- Ti2In5, (100) film, about 10 Å thick, with Zn for the outermost In: HSE12s (remark: doubtful) N(E) within ~0.2 eV of E_F 0.409 states/eV per atom
- hexagonal Sc6PtSe2 (10-10) in P-62m, 6.5 Å thick film: DFT-r2SCAN surface energy σ 0.75 J/m^2
- orthorhombic Ti3CN2 (010) in Cmcm, 12.7 Å thick film: HISS calculated band-gap energy 0.00 eV
- orthorhombic BaTiO3 in Amm2, As_O (next to 2 Ti), 1/24 substitution: MACE-MPA-0 (machine-learned potential) substitution energy E_sub 7.94 eV
- monoclinic In6P3AsSb2 in Pm, neutral V_P (site 3 of 3), 24-atom cell, μ_i = μ_i(pure element): GAM (remark: doubtful: it includes the strain energy of another functional's geometry) formation enthalpy 1.57 eV
- 4H-SnS2 in P63mc, Lu substituting for Sn, 1 in 8: rev-vdW-DF2 substitution energy E_sub -3.04 eV
- Ta3VN4 in P-6m2, neutral N interstitial, 32-atom cell, from the pure elements: DFT-HSE06 (remark: doubtful: it includes the strain energy of another functional's geometry) formation enthalpy 4.29 eV
- Cr3Si-type Mo3Sn: AM05 N(E) within ~0.4 eV of E_F 0.589 states/eV per atom
- rhombohedral NiAgAl3 in R3m, neutral V_Ni, 35-atom cell, μ_i = μ_i(pure element): AM05 (remark: doubtful: it includes the strain energy of another functional's geometry) formation enthalpy 1.00 eV
- orthorhombic InPd4BiSb2 in Imm2: DFT-r2SCAN average distance from Bi to its 6 nearest neighbors 2.818 angstrom
- orthorhombic Sr3AsBi (100) in Pmmn, 4.8 Å thick film: DFT-r2SCAN surface energy σ 0.64 J/m^2
- hexagonal Ni7Cu2 in P-62m, neutral Ni_Cu, 27-atom supercell: DFT-r2SCAN N(E) within ~0.4 eV of E_F 1.102 states/eV per atom, spin polarization ratio near the Fermi energy -71.34 %, net spin magnetisation per cell 14.78 Bohr magnetons, maximum atom-resolved spin moment 0.796 Bohr magnetons
- rhombohedral CsIF6 in R-3: DFT-r2SCAN lattice parameter a 7.996 angstrom, cell parameter along the c axis 8.205 angstrom, ρ_calc 4.099 g/cc, mean NN distance 2.139 angstrom, shortest interatomic distance d_min 1.998 angstrom
- ZrPt2S2Se4 in Cm, sheet, 2 layers: TASK (remark: doubtful) ionisation energy 5.92 eV
- rhombohedral Sr2CaAl9 in R-3m, Ba_Sr, 1/8 substitution: DFT-HSE06 substitution energy E_sub 0.17 eV
- tetragonal Cs4SnPb3Br12 in I4/m: DFT (LDA) electron band mass 0.20 m₀